DFT results

Formula & Space group & Case & Theory & Remark & Result \\
\hline
zinc-blende indium phosphide & F-43m, No. 216 & substitutional nitrogen on the phosphorus site, charge state 0, 1×10²⁰ defects per cm³ & r²SCAN + T-matrix and Boltzmann transport & this method missed its lab check & lattice thermal conductivity at 300 K (free paths limited by boundaries to 20 nm) 4.13 W/(m K); lattice thermal conductivity at 300 K (free paths limited by boundaries to 100 nm) 10.2 W/(m K); lattice thermal conductivity at 300 K (free paths limited by boundaries to 1000 nm) 23.9 W/(m K) \\
AlAs (aluminum arsenide) & F-43m, No. 216 & antiphase boundary on (110), laterally translated relative to the ideal structure, repeat distance of 30 Å & r²SCAN & not checked against measurements & calculated band gap without the fault 1.812 eV \\
Si_2O≡Si dangling bond near the interface in Si(001)/SiO2/Al2O3 & - & bottom interface Si(001)/SiO2, no. 4, 0.5 Å on the Si side & HSE & one site in one model & net spin moment (charge state 0) 1 μB; length of the Si atom's shortest bond, to O (charge state 0) 1.651 Å; intrinsic atomic orbital (IAO) charge of the Si atom (charge state 0) 0.54 e; largest Hirshfeld spin of one atom, on Si (charge state 0) 0.56 μB \\
the gas-phase dissociative electron attachment e⁻ + SiCl3(O2CH) → SiCl3⁻ + O2CH & - & - & CCSD(T)//ωB97X-D3(BJ) & not checked against measurements & thermochemical threshold energy at 0 K 2.29 eV \\
AlCl3I adsorbed on Al-terminated theta-CuAl2(001) & - & - & rev-vdW-DF2 & some starts fell apart, so it may be short-lived & work function change on adsorption (one adsorbate per 1.46 nm²) 0.82 eV; highest harmonic wavenumber of the adsorbate 495 cm-1 \\
bare (110) face of tungsten & - & reaction [C4H7O]* + Hf(OtBu)4 → OtBu* + [C4H7O]Hf(OtBu)3* (Hf(OtBu)4 = tetrakis(tert-butoxo)hafnium) at a full inhibitor layer of butanal (bound by butanal → C4H7O* + ½ H2; 4.0 per nm²), less one molecule per cell,, 1.48 nm² surface unit cell, gas-phase pressure of 10 Pa & transition-state theory on optB88-vdW//r²SCAN+rVV10 & not checked against measurements; from a constrained structure, not a true saddle; with estimated vibrations & log10 of the rate constant of the reaction from the adsorbed state in s⁻¹ (250 °C) -19.1 \\
B4 zinc oxide & - & nitrogen–hydrogen defect pair (N_{O}–H_{i}), charge +1, spin 1/2, about Cs symmetry, nucleus: O with 4 Zn at 1.89 to 2.00 Å, 3.21 Å from the atom with the most spin & DD-PBE0 on HSE06 geometries & - & isotropic ¹⁷O hyperfine coupling a -5.72 MHz; axial ¹⁷O hyperfine coupling b (A∥ = a + 2b) -7.80 MHz; quadrupole coupling eQVzz/h of ¹⁷O -0.77 MHz; net spin on the atom (in its Voronoi cell) 0.043 electrons \\
ScSi (scandium monosilicide) & Cmcm, No. 63 & (0 1 0) surface plane, outer planes as cut: Sc/Si/Si/Sc at depths of 0.0/0.6/2.2/2.7 Å, axes: 4.0 × 9.9 × 3.7 Å & optB88-vdW//rev-vdW-DF2 & not checked against measurements & work function 2.97 eV \\
protonolysis reaction HfCl4(g) + HI(g) → HfCl3I(g) + HCl(g) & - & - & r²SCAN-D4//ωB97X-D3(BJ) & the same calculation in ωB97M-V missed its lab check on transition metals' reaction enthalpies & reaction enthalpy at 298 K 17.8 kJ/mol \\
GaN with 16.7% cation-site Sc doping in the layered-hexagonal (h-BN-type) phase, layers held planar & - & Ga40Sc8N48 SQS supercell, one configuration, coherent with wurtzite (0001) at -2% biaxial strain & r²SCAN & not checked against measurements & lattice constant a 3.177 Å; lattice constant c 5.443 Å \\
reaction MoHCp(CO)* → MoCp(CO)* + H* on Mo(110) & - & - & rev-vdW-DF2 & this method missed its lab check & activation barrier from the adsorbed reactant 0.40 eV \\
isolated system of one neutral ruthenium atom and one neutral lead atom & - & lowest-energy state found, classical scattering from the repulsive branch, as a function of c.m. collision energy & scalar-relativistic MP2 & not checked against measurements; less sure, as one determinant describes the pair poorly; far from CCSD(T), as second order isn't enough & momentum-transfer cross section (at 100 eV) 5.63 Å²; momentum-transfer cross section (at 300 eV) 3.70 Å²; momentum-transfer cross section (at 1000 eV) 2.12 Å²; momentum-transfer cross section (at 3000 eV) 1.19 Å² \\
YF3(010) facet & - & reaction Y* + 3 F* + H2(g) → Y vacancy + YHF2(g) + HF(g) at a top Y atom (originally bonded to 8 F), surface unit cell of 1.66 nm² & r²SCAN+rVV10 & this method missed its lab check on which materials etch & overall reaction energy per atom removed 8.97 eV \\
bare (110) face of copper & - & reaction HfCl4 → HfCl3* + Cl*, 1.08 nm² surface unit cell & rev-vdW-DF2//r²SCAN+rVV10 & r2SCAN+rVV10 missed its lab check on barriers; the saddle may be that of another motion & activation barrier (from the adsorbed state) 0.57 eV; transition-state energy (relative to the separated reactants) -1.22 eV \\
GaAl7N8 (gallium aluminum nitride) & Cm, No. 8 & substitutional titanium on the gallium site, ordered alloy, under the most favorable growth conditions for the defect, Δμ_Ti = -2.6 eV and Δμ_Ga = 0 eV relative to the elemental phases & r²SCAN with HSE06 band edges & not checked against measurements & formation energy with Fermi level at valence band top (charge +1) -1.67 eV; formation energy with Fermi level at valence band top (charge 0) 2.17 eV; formation energy with Fermi level at valence band top (charge -1) 7.16 eV; formation energy with Fermi level at valence band top (charge -2) 13.03 eV; formation energy with Fermi level in mid gap 0.94 eV \\
Si(110)–SiO2 interface model 2 & - & mean line of the regular Si atoms inside the amorphous SiO2 in a stack & PBEsol on HSE06 geometries & one small model of the interface; the frozen core made Si's shifts 12% too large in test molecules & standard deviation over atoms of the initial-state Si 2p shift 0.16 eV \\
In-Ga-Zn oxide (amorphous, 1:3:2 metal atomic ratio) & - & O atom (bonded to 1 In, 1 Ga and 1 Zn; 2.88 Å from the defect) at an O vacancy holding one H (charge -1; as H on metal; the missing O was bonded to 2 Ga and 1 Zn; nearest metals Zn at 1.9 Å, Ga at 2.0 Å, Ga at 2.7 Å, Ga at 3.2 Å and In at 3.4 Å) & HSE06 on r²SCAN geometries & such values missed their lab check; a learned potential made the glass; metals trap two of the electrons, and in HSE06 such forms are almost never as stable as charge +1 & quadrupole coupling C_Q of ¹⁷O 3.79 MHz \\
borophosphosilicate glass (Si28B6P4O75, B:P:Si = 3:2:14) & - & reaction P=O + NH3 → P(NH2)-OH of one molecule with one P=O bond, at one representative 1.45 Å bond, attacked P with P–O bond lengths of 1.45, 1.57, 1.57 and 1.60 Å, double-bonded O bound to 1 P & r²SCAN on r²SCAN+rVV10 geometries & barely checked against measurements; the glass is a bond-switching model; other bonds change too; probably about 0.2 eV too low, to judge by coupled cluster on molecules; includes the molecule's move from another atom, where it may react more easily & activation barrier (from the molecule's lowest state beside the bond) 1.17 eV \\
monoclinic β polymorph of Ga2O3 (C2/m) with O-site Cl doping (site fraction 2.78%, dopant density 1.6×10²¹/cm³) & - & periodically repeated neutral dopants, site with 3 Ga neighbors (1 tetrahedrally coordinated), r2SCAN lattice constants of the pristine host, site symmetry m, no SOC & TASK on r²SCAN geometries & not checked against measurements & Fermi level above the conduction band edge (undoped host with as many electrons in jellium) 1.288 eV \\
OH- and NH-covered beta-phase Si3N4(0001) (6.0 and 6.0 per nm², respectively) & - & surface O atom (bonded to Si, and to Hf of the adsorbate; accepting an H bond from N; level with the adsorbate-free surface's top heavy atom) beside the adsorbed product of the step O-H* + Hf(NMe2)4 → O-Hf(NMe2)3* + HNMe2, 0.67 nm⁻² coverage & HSE06 ΔSCF on r²SCAN+rVV10 geometries & its lab check passed, but had no case like this; the surface is metastable, as it has a lower form; the product may have lower forms & core-level O 1s binding energy (from the vacuum level of the adsorbate-free surface, calibrated to one measured line) 536.32 eV \\
Si22C22O33H66 supercell representing low-k OSG (SiCOH) with one terminal methyl per Si & - & one Ar atom, guest in the most stable position of one cell, its centre 2.22 Å from the nearest atom of the empty glass, nearest guest–host pair Ar–H at 2.74 Å & r²SCAN+rVV10 & not checked against measurements; the glass is a bond-switching model & solution energy (from the free gas, negative if bound) -0.15 eV; zero-point correction to the solution energy 0.01 eV \\
c-silicon & - & nitrogen–nitrogen defect pair (N_{Si}–N_{Si}), charge 0, D3d symmetry, atom: the other of the defect's two N, with 3 Si as neighbours & r²SCAN & - & on-site force constant (stiffest axis, with all other atoms held) 19.5 eV/Å²; on-site force constant (middle axis, with all other atoms held) 19.4 eV/Å²; on-site force constant (softest axis, with all other atoms held) 6.15 eV/Å² \\
amorphous InGaZnO4 & - & O atom (bonded to 4 Zn; 2.90 Å from the defect) at interstitial H (charge -1; as H on metal; nearest metals Zn at 1.7 Å, In at 1.9 Å, Zn at 2.4 Å, In at 3.1 Å and Ga at 3.5 Å) & r²SCAN & such values missed their lab check; a learned potential made the glass; usually not the lowest form at this charge & quadrupole coupling C_Q of ¹⁷O 2.78 MHz; field-gradient asymmetry η 0.49 \\
In-Ga-Zn oxide (amorphous, 1:1:4 metal atomic ratio) & - & O atom (bonded to 1 Ga and 3 Zn at 1.86 to 2.03 Å), defect-free, melt-quenched sample 3 & r²SCAN & such values missed their lab check; a learned potential made the glass & quadrupole coupling C_Q of ¹⁷O -2.65 MHz; field-gradient asymmetry η 0.88 \\